Simulation summary

Within HSE06 on r2SCAN+rVV10 geometries, polar Pca2₁ Hf$_{0.5}$Zr$_{0.5}$O$_2$ with cation-site fractions of 12.5% In and 12.5% Nb (stress-free, one quasi-random Hf12Zr12In4Nb4O64 cell, lowest unconstrained path found for polarization reversal in 32 formula units) is found to have a theoretical band gap (at the transition state) of 4.75 eV.
Within HSE06-D3(BJ)//r2SCAN+rVV10, the reaction Si-H* + AlMe2(OiPr) → Si-Me* + AlHMe(OiPr) (ligand's swap with surface hydrogen) on Si(100)-(2×1), with one H on each dimer atom (1.18 nm² cell) (remark: not checked against measurements) is found to have an activation barrier (from the adsorbed state) of 1.05 eV, a transition-state energy (relative to the separated reactants) of 0.37 eV, a reverse barrier (from the adsorbed products) of 0.83 eV and an overall barrier (largest rise from any state to a later one, desorption included) of 1.05 eV.
a near-interface N dangling bond back-bonded to three Ga atoms in SiO$_2$/GaN(1-100) (0.8 Å into the GaN from interface 1, total charge 0, reaction: N• + H2 → N-H + H) was studied in HISS (remark: one path at one site in one model; not checked against measurements), where its energy of the initial state relative to the neutral dangling bond alone and H2 in the gas equals 0.22 eV, its energy of the transition state relative to the neutral dangling bond alone and H2 in the gas equals 0.39 eV and its reaction energy from separated reactants to separated products equals -0.47 eV.
Within DFT-r2SCAN, an O atom (bonded to 3 In; to 3 In and 1 Zn without the defect; 2.61 Å from the defect) at an O vacancy (charge +2; the missing O was bonded to 2 In and 1 Ga; nearest metals In at 2.5 Å, Ga at 3.0 Å, In at 3.0 Å, Zn at 3.1 Å and In at 3.3 Å) in low-density non-crystalline InGaZnO$_4$ (mass density 5.53 g/cm³) (remark: not checked against measurements; a learned potential made the glass; without the cell's charged background, about 0.2 eV higher per unit of positive charge; with the core hole its sign may differ) is found to have an initial-state O 1s binding-energy shift (relative to its element's mean in the defect-free film) of -0.21 eV and an initial-state O 1s binding-energy shift (relative to the same atom without the defect) of -0.15 eV.
one Hf atom on free-standing pristine monolayer 1T-PtSe2 was studied in rev-vdW-DF2 on r2SCAN+rVV10 geometries (remark: the same calculation in r2SCAN+rVV10 missed its lab check; may not be converged), where its energy relative to the free atom (at the transition state for passing through) equals -6.17 eV.
the gas-phase dissociative ionization e⁻ + tBuCOOH → tBu⁺ + HOCO + 2 e⁻ (parent molecule: pivalic acid) was studied in PBE0-D3(BJ)//ωB97X-D3(BJ), where its thermochemical threshold energy at 0 K equals 10.38 eV.
polar orthorhombic (Pca21) ZrO2 with Ba on 3.12% of the cation sites and compensating vacancies on 1.56% of the O sites ((001) film at -3% biaxial strain, one quasi-random Zr31BaO63 cell, uniform polarization reversal with the polar and spacer layers swapping roles) was studied in HSE06 on r2SCAN+rVV10 geometries, where its theoretical band gap (at the transition state) equals 5.27 eV.
Within HISS, the N_O defect in a-In-Zn-O (In/Zn = 1/5) (at an O site originally bonded to Zn at 1.95 Å, Zn at 1.96 Å, Zn at 1.96 Å, Zn at 2.01 Å) (remark: a learned potential made the glass; not checked against measurements, and a related check on crystals missed; a single hole may be bound too weakly; one site in one model) is found to have a transition level below conduction band (+1/0) of 0.91 eV, a transition level below conduction band (0/-1) of 1.26 eV, a transition level above valence band (+1/0) of 1.95 eV and a transition level above valence band (0/-1) of 1.60 eV.
zinc blende GaN with B on 20.8% of the cation sites (stress-free, one quasi-random Ga38B10N48 cell) was studied in DFT-r2SCAN (remark: not checked against measurements), where its lattice constant a equals 4.323 Å.
an O vacancy near the interface of SiO2 on the polar faces of 4H-SiC (model 3) (1.7 Å into the amorphous SiO2 from interface 2, the C face, (000-1), of 4H-SiC against SiO2, at a site bonded to 2 Si) was studied in DFT-HSE06 (remark: one site in one model), where its net spin moment (charge state 0) equals 0.00 μB and its shortest distance across the vacancy, Si-Si (charge state 0) equals 2.50 Å.
Within RPBE//r2SCAN+rVV10, diethyl disulfide adsorbed on Ru(0001) (clean surface) (1.01 nm² cell) (remark: not checked against measurements) is found to have a molecular adsorption energy (negative if bound) of 0.57 eV.
Within DFT (LDA), magnesium- and titanium-codoped wurtzite Al$_{0.67}$Sc$_{0.33}$N, with 2.08% and 2.08% of cation sites occupied, respectively (stress-free, one quasi-random Al30Sc16TiMgN48 cell, single domain) (remark: not checked against measurements) is found to have a piezoelectric constant e33 of 3.03 C/m², a piezoelectric constant e31 of -0.81 C/m², a piezoelectric constant e15 of -0.24 C/m² and a piezoelectric constant e31,f of a clamped film of -3.27 C/m².
A C atom (in C4MoO4; bonded to O and Mo; one of 2 alike) of reacted Mo(CO)6 (split into C4MoO4 (on Rh) and 2 × CO (on Rh)) on bare Rh(111) slab (coverage 1.01 per nm²) was studied in r2SCAN ΔSCF on r2SCAN+rVV10 geometries (remark: not checked against measurements; other products may be lower), where its core-level C 1s binding-energy shift (relative to C bonded to O and Mo in gaseous hexacarbonylmolybdenum, after adding the adsorbate-free surface's work function) equals -3.16 eV, its initial-state part of the C 1s shift (relative to C bonded to O and Mo in gaseous hexacarbonylmolybdenum, after adding the adsorbate-free surface's work function) equals -0.53 eV and its final-state (screening) part of the C 1s shift (relative to C bonded to O and Mo in gaseous hexacarbonylmolybdenum, after adding the adsorbate-free surface's work function) equals -2.63 eV.
Within r2SCAN-D4//ωB97X-D3(BJ), the gas-phase dissociative electron attachment e⁻ + Ni(CO)2(CNMe) → Ni(CO)(CNMe)⁻ + CO (CNMe: methyl isocyanide) (remark: not checked against measurements; the double hybrid and the other functionals disagree) is found to have a thermochemical threshold energy at 0 K of 1.12 eV.
Within RPBE on rescaled r2SCAN geometries, the B_i-O_i defect pair in Al in Fm-3m, #225 (108-site supercell) (remark: not checked against measurements; takes r2SCAN's k-mesh correction, which is too large for this functional) is found to have a binding energy (of the most stable configuration found, positive if they attract) of 0.148 eV.
Within r2SCAN on HSE06 geometries, interstitial W in wurtzite GaN in P63mc (charge +3, spin 1/2, about Cs symmetry, nucleus: N with 3 Ga at 1.96 to 1.98 Å and 1 W at 1.98 Å, 1.98 Å from the atom with the most spin, mean of 2 alike) (remark: in a test radical the isotropic part was over 25% off the all-electron value) is found to have an isotropic ¹⁴N hyperfine coupling a of 0.60 MHz and an axial ¹⁴N hyperfine coupling b (A∥ = a + 2b) of 3.13 MHz.
A defect pair of an aluminum monovacancy and chlorine incorporated on the oxygen sublattice in corundum (Al$_2$O$_3$) (charge +1, spin 1/2, about C1 symmetry, nucleus: O with 3 Al at 1.78 to 1.87 Å, 4.3 Å from the atom with the most spin) was studied in DD-PBE0 on HSE06 geometries (remark: the ground state is unsure), where its isotropic ¹⁷O hyperfine coupling a equals -5.66 MHz, its axial ¹⁷O hyperfine coupling b (A∥ = a + 2b) equals -3.13 MHz, its quadrupole coupling eQVzz/h of ¹⁷O equals 3.94 MHz and its net spin on the atom (in its Voronoi cell) equals 0.017 electrons.
Within ωB97M-V/C-PCM//B3LYP-D4, HF-induced splitting of SiH(GeH$_3$)(SiH$_3$)-GeH$_3$ (SiGe model cluster) at its Si–Ge bond under aqueous conditions (3 further explicit waters, etchant at 1 mol/L, associative path) (remark: this method missed its lab check) is found to have a Gibbs energy of the reactant complex relative to the separated reactants (25 °C) of 44.6 kJ/mol, a Gibbs energy of the first intermediate relative to the separated reactants (adduct, 25 °C) of 98.0 kJ/mol, a Gibbs energy of the second transition state relative to the separated reactants (Si-Ge breaks, 25 °C) of 119.5 kJ/mol, a Gibbs energy of the second intermediate relative to the separated reactants (with the bond broken and a new group on the center, 25 °C) of 115.2 kJ/mol and a Gibbs energy of the product complex relative to the separated reactants (25 °C) of -17.0 kJ/mol.
AlHMe2 adsorbed on a free monolayer of MoS2 (coverage 0.72 per nm², intact) was studied in r2SCAN+rVV10 in VASP (remark: not checked against measurements; counts from the monomer, though the vapour can be largely dimers), where its adsorption energy (negative if bound) equals -0.59 eV.
A defect pair of a native oxygen interstitial and carbon incorporated on the silicon sublattice in low quartz (SiO$_2$) (charge -1, spin 1/2, about C1 symmetry, nucleus: Si with 4 O at 1.58 to 1.63 Å, 3.59 Å from the atom with the most spin) was studied in DFT-HSE06 (remark: this charge is never the stable one; the isotropic part lacks core polarization), where its isotropic ²⁹Si hyperfine coupling a equals 1.17 MHz and its axial ²⁹Si hyperfine coupling b (A∥ = a + 2b) equals 0.31 MHz.
An interstitial sodium atom in Al3 N4 Y1 in Cm, #8 (an ordered alloy, with the pure elements as reservoirs) was studied in DFT-HSE06 (remark: a lower state may be missing; not checked against measurements), where its formation energy with Fermi level in mid gap equals 0.88 eV, its most stable charge with Fermi level in mid gap equals 1 e and its formation energy with Fermi level at valence band top (charge +1) equals -0.99 eV.
Within LAK on r2SCAN geometries, an O atom (bonded to 3 In and 1 Zn; 3.62 Å from the defect) at interstitial H (charge -1; as H on metal; nearest metals In at 1.8 Å, In at 2.1 Å, Zn at 2.3 Å, In at 3.2 Å and In at 3.3 Å) in amorphous indium gallium zinc oxide with an atomic ratio of In:Ga:Zn = 5:1:3 (remark: such values missed their lab check; a learned potential made the glass; usually not the lowest form at this charge; includes a lasting rearrangement of the glass; the sign means little, as η is near 1) is found to have a quadrupole coupling C_Q of ¹⁷O of -2.05 MHz.
Within DD-RSH-CAM, tantalum at a substitutional site in Ge (remark: an unsure finite-size correction; spin-orbit coupling matters here, and is left out; less sure for a partly filled d or f shell; this method missed its lab check) is found to have a transition level above valence band (+1/-1) of 0.18 eV and a transition level below conduction band (+1/-1) of 0.53 eV.
Within CCSD(T)//ωB97X-D3(BJ), dissociative ionization of gaseous IrO$_4$ into IrO$_3$ + O⁺ + 2 e⁻ by electron impact (remark: not checked against measurements; some of this molecule's thresholds have a large triples correction; spin-contaminated) is found to have a thermochemical threshold energy at 0 K of 16.13 eV.
Within r2SCAN+rVV10, wurtzite ZnO with Al replacing Zn at the 180° domain wall on (21-30) (an IDB* with a kink every 2½ cells, whose step moves those kinks, charge +1, one defect per 89 Å² of wall) is found to have a shortest bond of Al (at its best place at the wall) of 1.78 Å, a Bader charge of Al (at its best place at the wall) of 2.56 e, a shortest bond of Al (in its preferred domain) of 1.79 Å and a Bader charge of Al (in its preferred domain) of 2.56 e.
a substrate-free ZrO$_2$ film 6 cation layers thick, cut parallel to the (010) plane of the monoclinic P21/c crystal (with 2 × (O replaced by NH) on each face per 27 Å² cell) was studied in HSE06 on r2SCAN+rVV10 geometries (remark: not checked against measurements; sensitive to the arrangement of H; the k-mesh can miss a band edge), where its electron affinity (from the bulk band edge, mean of both faces) equals 1.37 eV.
Within r2SCAN+rVV10 on rescaled rev-vdW-DF2 geometries, the In_Al defect in the topmost plane of the Al-terminated (110) surface of Al$_3$Ta (remark: the same calculation in rev-vdW-DF2 missed its lab check on pure metals) is found to have a substitution energy (In taken from gaseous InH3 minus 3/2 H2, Al returned to solid Al) of -1.95 eV and a segregation energy (from the like site 5.3 Å deep, negative if this site is favored) of -0.98 eV.
MoO(NH)Cl$_2$_ads + H_ads → MoO(NH)Cl_ads + HCl_ads on Mo$_2$N(001) (β phase, Mo/N-terminated) was studied in r2SCAN+rVV10//rev-vdW-DF2 (remark: the same calculation in rev-vdW-DF2 missed its lab check; the program warned about an electronic state; only an estimate, as no saddle converged), where its activation barrier from the separately adsorbed reactants equals 2.47 eV.
the reactant complex of the gas-phase protolysis MoOCl4 + (CH3)3CNH2 → MoO((CH3)3CNH)Cl3 + HCl (singlet) was studied in PW6B95-D3(BJ)//ωB97X-D3(BJ) (remark: not checked against measurements), where its enthalpy at 298 K relative to the separated reactants equals -90.7 kJ/mol.
the gas-phase reaction e + WI → I⁺ + W + 2e was studied in r2SCAN-D4//ωB97X-D3(BJ) (remark: not checked against measurements; includes a large, rough spin-orbit shift; a ground state's spin is unsure), where its thermochemical threshold energy at 0 K equals 13.29 eV.
Within PBEsol on rescaled r2SCAN geometries, H trapped at a vacancy of V in V2AlC in P63/mmc (H next to 3 V, one Al atom moved from its own site to a site of V, including the vacancy's formation, H taken from H2 gas, removed V referred to the pure element) (remark: not checked against measurements) is found to have a solution energy (without zero-point energy) of 3.30 eV and a solution energy (with zero-point energy from r2SCAN) of 3.37 eV.
A Ga atom (neighbours O at 1.85, 1.88, 1.89, 1.93 and 2.26 Å; nearest metal Ga at 3.08 Å; 3.48 Å from the defect) at interstitial H (charge +1; as a hydroxyl; nearest metals Ga at 2.3 Å, Ga at 2.4 Å, Zn at 2.4 Å, Ga at 2.7 Å and Ga at 2.8 Å) in a-Ga-Zn-O (cation ratio Ga:Zn = 5:1) was studied in r2SCAN ΔSCF (remark: not checked against measurements; a learned potential made the glass; without the cell's charged background, about 0.2 eV higher per unit of positive charge), where its core-level Ga 2p binding-energy shift (relative to its element's mean in the defect-free film) equals -0.09 eV.